Calculated properties

PBEsol gives bismuth ferrite (BiFeO3) [P4mm, #99] (remark: not the ground state) a formation energy of -1.24 eV per atom. rev-vdW-DF2 predicts that Janus SnSSe has a formation energy of -0.38 eV per atom. PBE+D3(BJ) gives LiZr3Se6 [P-3m1, #164] a formation energy of -1.38 eV per atom. r2SCAN+rVV10 predicts that Lu3InN4 [C2/c, #15] (remark: doubtful: it includes the strain energy of another functional's geometry) has a formation energy of -1.61 eV per atom. PBE gives Zr4Co7Ge6 [Im-3m, #229] a formation energy of -0.61 eV per atom. LDA predicts that CoNiCu2 [P3m1, #156] (remark: doubtful: it includes the strain energy of another functional's geometry) has a formation energy of 0.10 eV per atom. MACE-MPA-0 (machine-learned potential) predicts that IrRhCo2 [R-3m] has a formation energy of 0.07 eV per atom. PBEsol predicts that Ga2Al2N3Sb [P3m1, #156] (remark: doubtful: it includes the strain energy of another functional's geometry) has a formation energy of -0.81 eV per atom. PBE predicts that YScGaN3 [I4mm] has a formation energy of -1.10 eV per atom. r²SCAN predicts that Al8P2Bi3Sb3 [P3m1] has a formation energy of -0.19 eV per atom. PBE predicts that Zr2MnAs2 [P6_3/mmc, #194] has a formation energy of -0.78 eV per atom. SCAN predicts that HfWCN [R3m, #160] (remark: doubtful: it includes the strain energy of another functional's geometry) has a formation energy of -0.73 eV per atom.